DFT results

According to HSE, Si replacing O in zincite (zinc oxide) (remark: the host's gap may be too narrow) has a (4+/2+) charge transition level above the VBM of 1.72 eV and a (4+/2+) charge transition level below the CBM of 0.83 eV. At the G0W0@r2SCAN + r2SCAN relaxation energies level, interstitial N in α-calcium fluoride (remark: a lower state may be missing; the guest may have taken a host atom's site; an unsure finite-size correction; the host's gap may be too narrow; not converged with the cell's size; not checked against measurements) shows a (2-/3-) charge transition level above the VBM of 9.87 eV. At the DD-r2SCAN level, Sc on Si's site in diamond cubic Si (space group Fd-3m) (net spin 1 μB at charge 0 and 0 μB at charge -1) shows a (0/-) charge transition level above the VBM of 0.36 eV and a (0/-) charge transition level below the CBM of 0.79 eV. According to DD-r2SCAN, Co replacing Al in zinc blende aluminum arsenide (μ_tot(q = 0) = 2 μB, μ_tot(q = -1) = 3 μB) has a (0/-) charge transition level above the VBM of 0.36 eV and a (0/-) charge transition level below the CBM of 1.99 eV. According to HSE06 on r2SCAN geometries, an interstitial molybdenum impurity in amorphous hydrogenated silicon-rich nitride (SiN:H, 13% H) (most stable site in each amorphous cell, cell-averaged) (remark: not checked against measurements; the glass is a bond-switching model; charge or spin leaves the guest in some cells; inside a band) has a (4+/3+) charge transition level above the VBM of -1.21 eV and a (3+/2+) charge transition level above the VBM of -0.16 eV. According to G0W0@r2SCAN + r2SCAN relaxation energies, interstitial As in HZO (HfZrO₄) (space group No. 4) (atomically ordered alloy) (remark: a lower state may be missing; the host's gap may be too narrow; not converged with the cell's size; not checked against measurements) has a (3+/+) charge transition level above the VBM of 3.06 eV. At the HSE level, interstitial W in cubic SrTiO3 (space group Pm-3m) (remark: a lower state may be missing; spin-orbit coupling matters here, and is left out; less sure for a partly filled d or f shell; the host's gap is unsure; this method missed its lab check) shows a (5+/4+) charge transition level above the VBM of 2.80 eV, a (5+/4+) charge transition level below the CBM of 0.53 eV, a (4+/+) charge transition level above the VBM of 3.04 eV, a (4+/+) charge transition level below the CBM of 0.29 eV, a (+/0) charge transition level above the VBM of 3.29 eV and a (+/0) charge transition level below the CBM of 0.04 eV. At the DD-RSH-CAM level, Y on Zr's site in ZrSiO4 (space group I41/amd) (remark: a lower state may be missing; a charge may not be stable; this method missed its lab check) shows a (0/-) charge transition level above the VBM of 1.43 eV and a (0/-) charge transition level below the CBM of 6.55 eV. According to HSE, Cr replacing Ba in tetragonal perovskite BTO (remark: the perfect host is probably unstable at 0 K; less sure for a partly filled d or f shell; a charge may not be stable; the host's gap is unsure; this method missed its lab check) has a (4+/3+) charge transition level above the VBM of 0.04 eV and a (4+/3+) charge transition level below the CBM of 3.33 eV. At the r2SCAN+rVV10 + SOC level, 2N_S (adjacent sites, opposite S planes) in freestanding 1L 2H-WS₂ (remark: such values missed their lab check) shows a (0/-) charge transition level above the VBM of 0.89 eV, a (0/-) charge transition level below the CBM of 0.82 eV, a vacuum-aligned ε(0/-1) of -4.83 eV, a (-/2-) charge transition level above the VBM of 1.68 eV, a (-/2-) charge transition level below the CBM of 0.03 eV and a vacuum-aligned ε(-1/-2) of -4.04 eV. According to HSE, Ti on Al's site in AlSb (space group F-43m) (remark: spin-orbit coupling matters here, and is left out; less sure for a partly filled d or f shell; this method missed its lab check) has a (0/-) charge transition level above the VBM of 0.94 eV and a (0/-) charge transition level below the CBM of 0.81 eV. According to r2SCAN with HSE06 band edges, Cu replacing Hf in monoclinic hafnia (remark: less sure for a partly filled d or f shell; a charge may not be stable; the carriers may be the host's own; the host's gap may be too narrow; this method missed its lab check) has a (3+/2+) charge transition level above the VBM of 0.08 eV and a (3+/2+) charge transition level below the CBM of 5.60 eV. According to dielectric-dependent range-separated hybrid r2SCAN, Ti_S point defect in suspended monolayer 1T-SnS₂ (remark: the same atoms are lower as another defect; an unsure charge correction; such values missed their lab check) has a (2+/+) charge transition level above the VBM of 1.24 eV, a (2+/+) charge transition level below the CBM of 2.34 eV and a vacuum-aligned ε(+2/+1) of -6.78 eV. At the r2SCAN+rVV10 with HSE06 band edges level, interstitial Ta in CdI2-type hafnium disulfide (remark: a lower state may be missing; not converged with the cell's size; spin-orbit coupling matters here, and is left out; less sure for a partly filled d or f shell; an unsure finite-size correction; a charge may not be stable) shows a (5+/4+) charge transition level above the VBM of 0.40 eV and a (5+/4+) charge transition level below the CBM of 1.46 eV. According to HSE, a scandium–oxygen divacancy (V_Sc–V_O) in cubic scandia (space group No. 206) (most favourable atomic arrangement for each defect charge) (remark: its two charges lie on unlike sites or axes; not checked against measurements) has a (-/2-) charge transition level above the VBM of 4.66 eV, a pressure dependence of the (-1/-2) level above EV, d(ET − EV)/dP of 9 meV/GPa and a pressure coefficient of EC − ε(-1/-2) of -1 meV/GPa. At the rev-vdW-DF2 level, Ta-for-B substitution in a suspended h-BN monolayer (remark: such values missed their lab check) shows a (2+/+) charge transition level above the VBM of -1.70 eV, a vacuum-aligned ε(+2/+1) of -7.68 eV, a (+/0) charge transition level above the VBM of 1.79 eV and a vacuum-aligned ε(+1/0) of -4.19 eV. According to HISS, a N vacancy in wurtzite aluminum nitride (space group No. 186) (μ_tot(q = +2) = 1 μB, μ_tot(q = +1) = 0 μB) (remark: this method missed its lab check) has a (2+/+) charge transition level above the VBM of 1.49 eV and a (2+/+) charge transition level below the CBM of 5.13 eV. At the HISS level, Ga on the N site in wurtzite gallium nitride (space group No. 186) (μ_tot(q = +4) = 0 μB, μ_tot(q = +3) = 1 μB) (remark: one charge is never the lowest (negative U); an unsure charge correction; this method missed its lab check) shows a (4+/3+) charge transition level above the VBM of 1.35 eV and a (4+/3+) charge transition level below the CBM of 2.71 eV. According to G0W0@r2SCAN + r2SCAN relaxation energies, Se on N's site in Si2ON2 (space group Cmc21) (remark: an unsure finite-size correction; the host's gap may be too narrow; the carriers probably lie mostly on the host's atoms; not converged with the cell's size; not checked against measurements) has a (-/3-) charge transition level above the VBM of 6.41 eV. At the G0W0@r2SCAN + r2SCAN relaxation energies level, Fe replacing C in 3C-silicon carbide (space group No. 216) (remark: less sure for a partly filled d or f shell; not converged with the cell's size; not checked against measurements) shows a (+/0) charge transition level above the VBM of 1.84 eV. According to r2SCAN+rVV10 + SOC, boron ad-atom on a single freestanding sheet of 2H-phase MoS₂ (remark: such values missed their lab check) has a (2+/+) charge transition level above the VBM of -0.51 eV, a (2+/+) charge transition level below the CBM of 2.23 eV and a vacuum-aligned ε(+2/+1) of -6.63 eV. According to HSE, Ag replacing Si in α-quartz silica (remark: less sure for a partly filled d or f shell; the host's gap may be too narrow) has a (2-/3-) charge transition level above the VBM of 6.57 eV and a (2-/3-) charge transition level below the CBM of 1.26 eV. At the HSE level, N-doped amorphous In-Ga-O (one N_O, In:Ga = 3:1) (first shell of the O site before the defect is introduced: Ga at 1.91 Å, In at 2.20, 2.21 and 2.33 Å) (remark: a learned potential made the glass; not checked against measurements, and a related check on crystals missed; one site in one model) shows a (+/-) charge transition level above the VBM of 1.65 eV. According to DD-RSH-CAM + a hydrogenic model with r2SCAN's band mass, P replacing Ga in β-gallium(III) oxide (space group No. 12) (4i Wyckoff site, 4 O neighbours, mean distance 1.85 Å) (remark: the host's gap may be too wide) has a (2+/+) charge transition level above the VBM of 5.62 eV, a (2+/+) charge transition level below the CBM of 0.12 eV, a (+/0) charge transition level above the VBM of 5.71 eV and a (+/0) charge transition level below the CBM of 0.03 eV.